* Tm<sub>6</sub>Ta<sub>5</sub>C<sub>11</sub> (C2/m, #12): r2SCAN bulk modulus K 220 GPa
* Cs<sub>5</sub>La<sub>6</sub>CuSe<sub>12</sub> (P321, #150): r2SCAN+rVV10 bulk modulus K 26 GPa
* Li<sub>10</sub>Ca<sub>2</sub>Te<sub>3</sub>Se<sub>4</sub> (P-3m1, #164): r2SCAN+rVV10 bulk modulus K 36 GPa
* Cs<sub>2</sub>NiO<sub>2</sub> (I4/mmm, #139): r2SCAN+rVV10 bulk modulus K 29 GPa
* BaCd<sub>4</sub>Al<sub>12</sub>Se<sub>9</sub>S<sub>12</sub> (Cm, #8): r2SCAN+rVV10 bulk modulus K 34 GPa
* LaO (P-3m1, #164): r2SCAN+rVV10 bulk modulus K 57 GPa
* Y<sub>2</sub>NiN (Cmcm, #63): r2SCAN bulk modulus K 114 GPa
* Mn<sub>3</sub>GaC<sub>2</sub> (P6<sub>3</sub>/mmc, #194): r2SCAN bulk modulus K 178 GPa
* Sc5PS4 (Immm): r2SCAN bulk modulus K 105 GPa
* La<sub>2</sub>SnO<sub>5</sub> (Pnma, #62): r2SCAN bulk modulus K 124 GPa
* Sc<sub>2</sub>AuIn (P4/mmm, #123): r2SCAN bulk modulus K 89 GPa
* Sm<sub>3</sub>Cu<sub>3</sub>Sb<sub>4</sub> (I-43d, #220): r2SCAN+rVV10 bulk modulus K 85 GPa